First-principles data

| Formula | Space group | Case | Functional | Result |
|---|---|---|---|---|
| NaSr3Sb2H | Immm | (100) surface, 9.4 Å film | DFT-r2SCAN | slab thickness d between the centres of the outermost atoms 8.502 Å; minimum nearest-neighbour distance 2.194 Å |
| LaPrMo4Si4C2 | No. 139 | - | DFT-r2SCAN | E_f -0.52 eV per atom |